Computed values

C30H22N4O8 [P-1, triclinic] / r²SCAN+rVV10 / bulk elastic modulus 24 GPa
La2IrAgC [P4/mmm] / r²SCAN / bulk elastic modulus 102 GPa
Sc4HfCu5 [P4/mmm] / r²SCAN / bulk elastic modulus 102 GPa
Sc4AgInAl2 [R-3m] / r²SCAN / bulk elastic modulus 81 GPa
ZnTiTeO6 [P-31c, trigonal] / r²SCAN / bulk elastic modulus 145 GPa
Mg2FeIrO6 [R3, rhombohedral] / r²SCAN+U / bulk elastic modulus 182 GPa
SnAs2O7 [P2_1/c, monoclinic] / r²SCAN / bulk elastic modulus 37 GPa
Ca2PdAs2 [C2/m, monoclinic] / r²SCAN / bulk elastic modulus 62 GPa
SrPtZn4 [P-6m2] / r²SCAN / bulk elastic modulus 81 GPa
SrAcTcN4 [P2_1/m, monoclinic] / r²SCAN / bulk elastic modulus 51 GPa
Y2Rh3IrSi4 [P-4m2, tetragonal] / r²SCAN / bulk elastic modulus 170 GPa
C28H26Si2 [P-1, triclinic] / r²SCAN+rVV10 / bulk elastic modulus 10 GPa
KInBr3 [P-3, trigonal] / r²SCAN+rVV10 / bulk elastic modulus 17 GPa
CuInTiS3 [P2_1/m, monoclinic] / r²SCAN / bulk elastic modulus 38 GPa
Sr5Zn4 [C2/m] / r²SCAN / bulk elastic modulus 20 GPa
Sr2Ag2BiP [P3m1, trigonal] / r²SCAN+rVV10 / bulk elastic modulus 49 GPa
Cu2CdSnSe3S [Cm, monoclinic] / r²SCAN / bulk elastic modulus 63 GPa
Cr3RhIr4 [I4/mmm, tetragonal] / r²SCAN / bulk elastic modulus 257 GPa
La2Pd2Sn [P4/mbm, tetragonal] / r²SCAN / bulk elastic modulus 80 GPa
Au3ZrTe4 [P-43m, cubic] / r²SCAN+rVV10 / bulk elastic modulus 33 GPa
Pt2S3 (platinum sesquisulfide) [R-3m, rhombohedral] / r²SCAN+rVV10 / bulk elastic modulus 60 GPa
CaLaCu2Si2 [P-3m1] / r²SCAN / bulk elastic modulus 75 GPa
cubic Laves phase ZrFe2 / r²SCAN / bulk elastic modulus 134 GPa; vs lab value: bulk modulus 148.2 GPa (C15, 0.9% porosity, ultrasonic velocities)
Hf2ON2 [P2_1/m, monoclinic] / r²SCAN / bulk elastic modulus 183 GPa